wurtzite GaN (space group P63mc), Cd on Ga's site next to interstitial Li, charge +1, spin 1/2, about Cs symmetry, nucleus: Cd with 4 N at 2.10 to 2.21 Å and 1 Li at 2.40 Å, part of the defect, 2.19 Å from the atom with the most spin / r2SCAN on HSE06 geometries (remark: the isotropic part lacks core polarization) / isotropic ¹¹¹Cd hyperfine coupling a: 223 MHz / axial ¹¹¹Cd hyperfine coupling b (A∥ = a + 2b): -29.5 MHz